Simulation summary

At the r2SCAN with HSE06 band edges level, interstitial Li in AuOF (space group R-3) (in equilibrium with the phases into which the crystal would decompose) (remark: further charges may be stable) shows a formation energy with Fermi level in mid gap of 0.73 eV. According to DFT-r2SCAN, the (110) surface of Y5Ge6 (space group Cmmm) (ending in Ge over Y, Ge and Y) has a surface energy of 1.0 J/m2. According to DFT-HSE06, an Al atom occupying a Ti lattice site adjacent to a Mg atom occupying a Ti lattice site in anatase titanium dioxide (remark: the host may rearrange around Al_Ti–Mg_Ti(0)) has a transition level above valence band (0/-3) of 1.51 eV and a transition level below conduction band (0/-3) of 2.14 eV. At the r2SCAN with HSE06 band edges level, a N atom occupying an O lattice site in MgCa3O4 (space group Cmmm) (4h site at (0.26, 0, 0.5), under the most favorable growth conditions for the defect) (remark: further charges may be stable) shows a formation energy with Fermi level in mid gap of 0.98 eV. According to r2SCAN with HSE06 band edges, a missing As atom in Zn2SrAs2 (space group P-3m1) (defect formation energy minimized over growth conditions) (remark: further charges may be stable) has a formation energy with Fermi level in mid gap of 2.03 eV. At the CCSD(T) embedded in RPA+ level, interstitial Br diffusion in diamond-cubic germanium (1+ charge state) (remark: The program warned of gap_may_close; The program warned of embedding_orbital_count_uncertain and gap_may_close; not checked against measurements) shows a migration barrier (in all three dimensions) of 1.70 eV. At the RPA+ on HSE06's orbitals level, interstitial F diffusion in θ-alumina (1- charge state) (remark: this method missed its lab check) shows a migration barrier (along [0 1 0]) of 0.69 eV. According to DFT-r2SCAN, the (111) surface of YbSe2 (space group P4/nmm) (ending in Yb over Se) has a work function of 4.8 eV.